DFT results

[r2SCAN+DMFT at 600 K with no U on the anions, paramagnetic, from the conductivity under 0.5 eV] Ti4PN3 (space group P6_3/mmc): DMFT plasma frequency from the optical conductivity below 0.5 eV = 4.29 eV
[r2SCAN+U+rVV10] Mn3CuBr8 (space group C2/m): cell volume per atom = 26 Å^3/atom
[r2SCAN+rVV10] KSnSO4F (space group P-1): ΔHf = -2.0 eV/atom
[r2SCAN] Ti5Si3N (space group P6_3/mcm): volumetric mass density = 4.59 g/cm^3, energy relative to competing phases = -23 meV per atom, E_coh per atom = 5.79 eV/atom, D(EF) = 0.43 per eV per atom
[r2SCAN+rVV10] arsenic pentoxide (space group P2_12_12_1): ΔHf = -1.3 eV/atom [measured: formation enthalpy -217.9 kcal/mol (291 K)]
[r2SCAN with the coupling to phonons] Mo3Si4 (space group I4/mmm): Sommerfeld coefficient γ (r2SCAN, SOC-corrected where applicable) = 4.36 mJ/(mol K²)
[r2SCAN] rock-salt PbTe (space group Fm-3m), (311) surface: surface energy per unit area = 0.3 J m⁻²
[r2SCAN, with independent particles] Pt2Ni3B2 (space group C2/m): thin-film extinction coefficient (k) at λ = 365 nm = 2.29, optical constant n of the film at a wavelength of 365 nm = 2.16
[r2SCAN+rVV10] HfBaN2 (space group P4/nmm): ΔHf = -1.6 eV/atom
[r2SCAN] CrTi3Te6 (space group R-3): width of the hyperbolic energy window = 0.00 eV, metric chroma (C*) = 3, L* value = 69, a* (CIE 1976 L*a*b*) = 2, b* color value (+ yellow, − blue) = 2, lowest plasma energy Ep over electric-field directions = 0.96 eV
[r2SCAN] CaZn2BeO4 (space group I-42m): cell volume per atom = 11 Å^3/atom
[r2SCAN] PtCa (space group Cmcm): volumetric mass density = 8.58 g/cm^3, E_coh per atom = 4.82 eV/atom, D(EF) = 0.131 per eV per atom